bare InP (110) substrate, surface In atom (bonded to 3 P, and to C of the adsorbate; 0.1 Å below the adsorbate-free surface's top heavy atom) beside reacted GaMe3 (split into C2H6Ga (on P) and CH3 (on In)), surface coverage 0.68 nm⁻²; HSE06 ΔSCF on r²SCAN+rVV10 geometries (remark: its lab check passed, but had no case like this; its calibration, in a metal, may not carry over; other products may be lower); In 3d5/2 core-level binding energy (CLBE, from the surface's pre-adsorption vacuum level, aligned to one measured peak) 448.78 eV
am-InGaZnO4 with a surface OH concentration of 6.9 per nm², surface In atom (bonded to 5 O; 1.4 Å below the surface's top heavy atom); r²SCAN ΔSCF on r²SCAN+rVV10 geometries (remark: its lab check passed, but had no case like this; one small patch, and a learned potential made the glass; the surface is metastable, as it has a lower form; its calibration, in a metal, may not carry over); In 3d5/2 BE (vs. E_vac, one-point calibration to experiment) 449.67 eV
fluorinated bixbyite In2O3(111), with 10.1 F per nm², surface In atom (bonded to 3 O and 3 F; 1.9 Å below the surface's top heavy atom; one of 3 alike); r²SCAN ΔSCF on r²SCAN+rVV10 geometries (remark: its lab check passed, but had no case like this; one of several forms of this termination; its calibration, in a metal, may not carry over); In 3d5/2 BE (vs. E_vac, one-point calibration to experiment) 451.32 eV
(101) face of alpha-cristobalite SiO2 carrying 4.9 hydroxyls per square nanometre as single silanols, In atom (bonded to 3 C, and to O of the surface) of intact adsorbed InEt3, surface coverage 0.61 nm⁻²; PBEsol ΔSCF on r²SCAN+rVV10 geometries (remark: its lab check passed, but had no case like this; its calibration, in a metal, may not carry over); In 3d5/2 core-level binding energy (CLBE, from the surface's pre-adsorption vacuum level, aligned to one measured peak) 449.06 eV
2×1-reconstructed Si(100) slab with both atoms of every dimer singly H-terminated, In atom (in C2H6In; bonded to 2 C, and to Si of the surface) of the adsorbed product of the step Si-H* + InMe3 → Si-InMe2* + CH4, surface coverage 0.85 nm⁻²; PBEsol ΔSCF on r²SCAN+rVV10 geometries (remark: its lab check passed, but had no case like this; its calibration, in a metal, may not carry over; the product may have lower forms); In 3d5/2 core-level binding energy (CLBE, from the surface's pre-adsorption vacuum level, aligned to one measured peak) 449.23 eV
bare TiN(100), In atom (bonded to 3 C, and to N of the surface) of intact adsorbed InMe3, coverage 0.86 per nm²; PBEsol ΔSCF on r²SCAN+rVV10 geometries (remark: its lab check passed, but had no case like this; its calibration, in a metal, may not carry over; the hole is probably overscreened in this small cell); In 3d5/2 XPS peak position on a Fermi-referenced binding-energy scale calibrated with one measured line 444.86 eV
gaseous tris(N,N'-diisopropylformamidinato)indium (In(iPr-fmd)3), In atom (bonded to 6 N), isolated-molecule calculation; r²SCAN ΔSCF on r²SCAN+rVV10 geometries (remark: its lab check passed, but lacked some of these elements; its calibration, in a metal, may not carry over); In 3d5/2 BE (vs. E_vac, one-point calibration to experiment) 449.21 eV
(2×2)-O_fcc/Ir(111) at θ_O = 0.25, In atom (in CH3In; bonded to C, and to 3 Ir of the surface) of reacted InMe3 (split into CH3In (on Ir) and 2 × CH3 (on Ir)), surface coverage 0.98 nm⁻²; r²SCAN ΔSCF on r²SCAN+rVV10 geometries (remark: its lab check passed, but had no case like this; its calibration, in a metal, may not carry over; other products may be lower); In 3d5/2 XPS peak position on a Fermi-referenced binding-energy scale calibrated with one measured line 444.16 eV
hydroxylated α-Al2O3(0001), with 15.3 bridging OH per nm², In atom (bonded to 3 C, and to O of the surface) of intact adsorbed InEt3, coverage 0.73 per nm²; HSE06 ΔSCF on r²SCAN+rVV10 geometries (remark: its lab check passed, but had no case like this; its calibration, in a metal, may not carry over); In 3d5/2 core-level binding energy (CLBE, from the surface's pre-adsorption vacuum level, aligned to one measured peak) 448.19 eV